Simulation summary

Task: estimate the DFT-r2SCAN result for Pt₄Sc₃Ca (P4/mmm, #123).
Answer: width of the hyperbolic region 0.00 eV and mean interband ε″ (800–2500 nm) 24

Task: estimate the DFT-r2SCAN result for Sn₂AuPd (P3̄m1, #164).
Answer: width of the hyperbolic region 0.00 eV and mean interband ε″ (800–2500 nm) 35

Q: What does DFT-r2SCAN give for CuMgCa (P6̄2m, #189)?
A: The width of the hyperbolic region is 0.00 eV and the mean interband ε″ (800–2500 nm) is 34.

Task: estimate the DFT-r2SCAN result for ZnCu₃Zr₈ (P4/mmm, #123).
Answer: width of the hyperbolic region 0.00 eV and mean interband ε″ (800–2500 nm) 41

Q: What does DFT-r2SCAN give for AuPdBaGe₂ (P4/nmm, #129)?
A: The width of the hyperbolic region is 0.00 eV and the mean interband ε″ (800–2500 nm) is 32.

Q: What does r2SCAN+rVV10 give for Bi₅Sr (Cmmm, #65)?
A: The width of the hyperbolic region is 0.00 eV and the mean interband ε″ (800–2500 nm) is 68.

Q: What does DFT-r2SCAN give for Pt₄La₄Ca (I4/m, #87)?
A: The width of the hyperbolic region is 0.00 eV and the mean interband ε″ (800–2500 nm) is 30.

Q: What does DFT-r2SCAN give for Ga₂Zn₁₅Ba₂ (R3̄m, #166)?
A: The width of the hyperbolic region is 0.00 eV and the mean interband ε″ (800–2500 nm) is 70.

Task: estimate the DFT-r2SCAN result for Ag₂Pt₂B (P4/mbm, #127).
Answer: width of the hyperbolic region 0.37 eV and mean interband ε″ (800–2500 nm) 7.9

Task: estimate the DFT-r2SCAN result for Al₅Ag (P3̄m1, #164).
Answer: width of the hyperbolic region 0.00 eV and mean interband ε″ (800–2500 nm) 89

Task: estimate the DFT-r2SCAN result for Mg5Rh2Ir (I4/mmm).
Answer: width of the hyperbolic region 0.00 eV and mean interband ε″ (800–2500 nm) 43

Q: What does DFT-r2SCAN give for MnW₄Ta₅ (P4/mmm, #123)?
A: The width of the hyperbolic region is 0.00 eV and the mean interband ε″ (800–2500 nm) is 32.

Q: What does DFT-r2SCAN give for CuMgSr₂ (Amm2, #38)?
A: The width of the hyperbolic region is 0.00 eV and the mean interband ε″ (800–2500 nm) is 34.

Q: What does DFT-r2SCAN give for TiNiCu (I4mm)?
A: The width of the hyperbolic region is 0.00 eV and the mean interband ε″ (800–2500 nm) is 17.

Task: estimate the DFT-r2SCAN result for CaInSn4 (Cmmm).
Answer: width of the hyperbolic region 0.00 eV and mean interband ε″ (800–2500 nm) 69

Q: What does DFT-r2SCAN give for Ga₄CuNi₃La₂ (P4̄m2, #115)?
A: The width of the hyperbolic region is 0.00 eV and the mean interband ε″ (800–2500 nm) is 38.